When a freestanding (001)-oriented tetragonal Hf0.5Zr0.5O2 (P42/nmc) thin film with a thickness of 6 cation layers (Miller indices referred to a 3.6 × 3.6 × 5.2 Å cell, alternating Hf and Zr planes, 2×1 supercell, clean surfaces) is calculated with r2SCAN+rVV10 (remark: not checked against measurements; it may have no barrier to the lower form; only metastable), the mean metal–ligand bond distance ⟨d⟩ in metal layer 1 numbered from the surface and averaged over the two faces is 2.049 angstrom, the mean metal–ligand bond distance ⟨d⟩ in metal layer 2 numbered from the surface and averaged over the two faces is 2.110 angstrom and the mean metal–ligand bond distance ⟨d⟩ in metal layer 3 numbered from the surface and averaged over the two faces is 2.131 angstrom.
We ran r2SCAN+rVV10 on an M-phase (P21/c) ZrO2 (001) film with 6 layers of metal ions and vacuum on both sides (HCl coverage of 2 per 27 Å² on each side) (remark: not checked against measurements) and found that its mean metal–ligand bond distance ⟨d⟩ in metal layer 1 numbered from the surface and averaged over the two faces is 2.198 angstrom, its mean metal–ligand bond distance ⟨d⟩ in metal layer 2 numbered from the surface and averaged over the two faces is 2.139 angstrom and its mean metal–ligand bond distance ⟨d⟩ in metal layer 3 numbered from the surface and averaged over the two faces is 2.141 angstrom.
When an M-phase (P21/c) HfO2 (110) film with 16 layers of metal ions and vacuum on both sides (clean slab) is calculated with r2SCAN+rVV10 (remark: not checked against measurements), the mean metal–ligand bond distance ⟨d⟩ in metal layer 1 numbered from the surface and averaged over the two faces is 2.063 angstrom, the mean metal–ligand bond distance ⟨d⟩ in metal layer 2 numbered from the surface and averaged over the two faces is 2.122 angstrom, the mean metal–ligand bond distance ⟨d⟩ in metal layer 3 numbered from the surface and averaged over the two faces is 2.117 angstrom, the mean metal–ligand bond distance ⟨d⟩ in metal layer 4 numbered from the surface and averaged over the two faces is 2.124 angstrom, the mean metal–ligand bond distance ⟨d⟩ in metal layer 5 numbered from the surface and averaged over the two faces is 2.124 angstrom and the mean metal–ligand bond distance ⟨d⟩ in metal layer 6 numbered from the surface and averaged over the two faces is 2.125 angstrom.
When a free-standing (100) film of 4 cation layers cut from rock salt (Fm-3m) MgO (bare) is calculated with r2SCAN+rVV10 (remark: not checked against measurements), the mean metal–ligand bond distance ⟨d⟩ in metal layer 1 numbered from the surface and averaged over the two faces is 2.091 angstrom and the mean metal–ligand bond distance ⟨d⟩ in metal layer 2 numbered from the surface and averaged over the two faces is 2.097 angstrom.
We ran r2SCAN+rVV10 on a free-standing (0001) film of 6 cation layers cut from wurtzite (P63mc) AlN (2×2 cell, with 4 × (OH⁻ added on the positive face and H⁺ added on the negative face) per 33 Å² cell) (remark: not checked against measurements) and found that its bond length averaged over cation layer 1 counting inward from the face toward which the polarization points is 2.015 angstrom, its bond length averaged over cation layer 2 counting inward from the face toward which the polarization points is 1.856 angstrom, its bond length averaged over cation layer 3 counting inward from the face toward which the polarization points is 1.894 angstrom, its bond length averaged over cation layer 4 counting inward from the face toward which the polarization points is 1.893 angstrom, its bond length averaged over cation layer 5 counting inward from the face toward which the polarization points is 1.894 angstrom and its bond length averaged over cation layer 6 counting inward from the face toward which the polarization points is 1.880 angstrom.
When a free-standing wurtzite (P6_3mc) GaN(11-20) slab with 8 cation layers (clean slab) is calculated with r2SCAN+rVV10 (remark: not checked against measurements), the mean metal–ligand bond distance ⟨d⟩ in metal layer 1 numbered from the surface and averaged over the two faces is 1.869 angstrom, the mean metal–ligand bond distance ⟨d⟩ in metal layer 2 numbered from the surface and averaged over the two faces is 1.945 angstrom, the mean metal–ligand bond distance ⟨d⟩ in metal layer 3 numbered from the surface and averaged over the two faces is 1.954 angstrom and the mean metal–ligand bond distance ⟨d⟩ in metal layer 4 numbered from the surface and averaged over the two faces is 1.948 angstrom.
When a freestanding Ga2O3 membrane with (100) faces and 3 cation layers, taken from the β polymorph (C2/m) (indices based on a 12.2 × 3.0 × 5.8 Å unit cell, bare surfaces) is calculated with r2SCAN+rVV10 (remark: not checked against measurements), the average nearest-neighbour bond length in cation plane 1 starting from the higher-vacuum-level face is 1.914 angstrom, the average nearest-neighbour bond length in cation plane 2 starting from the higher-vacuum-level face is 1.928 angstrom and the average nearest-neighbour bond length in cation plane 3 starting from the higher-vacuum-level face is 1.922 angstrom.
We ran r2SCAN+rVV10 on a free-standing α-PbO2-type (Pbcn) SnO2(110) slab with 6 cation layers (indices based on a 4.7 × 5.7 × 5.2 Å unit cell, bare surfaces) (remark: not checked against measurements) and found that its mean metal–ligand bond distance ⟨d⟩ in metal layer 1 numbered from the surface and averaged over the two faces is 2.048 angstrom, its mean metal–ligand bond distance ⟨d⟩ in metal layer 2 numbered from the surface and averaged over the two faces is 2.060 angstrom and its mean metal–ligand bond distance ⟨d⟩ in metal layer 3 numbered from the surface and averaged over the two faces is 2.063 angstrom.
We ran r2SCAN+rVV10 on a free-standing rutile (P42/mnm) GeO2(001) slab with 7 cation layers (clean slab) (remark: not checked against measurements) and found that its mean metal–ligand bond distance ⟨d⟩ in metal layer 1 numbered from the surface and averaged over the two faces is 1.793 angstrom, its mean metal–ligand bond distance ⟨d⟩ in metal layer 2 numbered from the surface and averaged over the two faces is 1.933 angstrom, its mean metal–ligand bond distance ⟨d⟩ in metal layer 3 numbered from the surface and averaged over the two faces is 1.885 angstrom and its mean metal–ligand bond distance ⟨d⟩ in metal layer 4 numbered from the surface and averaged over the two faces is 1.900 angstrom.
When a free-standing α-PbO2-type (Pbcn) TiO2(001) slab with 4 cation layers (indices based on a 4.5 × 5.5 × 4.9 Å unit cell, bare surfaces) is calculated with r2SCAN+rVV10 (remark: not checked against measurements), the mean metal–ligand bond distance ⟨d⟩ in metal layer 1 numbered from the surface and averaged over the two faces is 1.872 angstrom and the mean metal–ligand bond distance ⟨d⟩ in metal layer 2 numbered from the surface and averaged over the two faces is 1.931 angstrom.